First-principles data

crystal & method & transition-state Ti–N bond length for the bond being broken [Å] & imaginary frequency of the transition state (magnitude, rigid slab) [cm⁻¹] & net charge on the adsorbate at the saddle point (Bader partitioning) [e] & zero-point energy contribution to the forward activation barrier [eV] \\
\hline
the reaction Ti(HN(CH3)2)(NH2)* → Ti(NH2)* + HN(CH3)2* on N/Ti-terminated TiN(100) & rev-vdW-DF2 & 3.54 & 76 & 0.25 & -0.06 \\